ordered Cd0.5Hg0.5S, slab model of the (11-20) surface, about 8 Å thick, with tellurium in place of the outermost sulfur | DFT (PBE) | ionization potential: 5.31 eV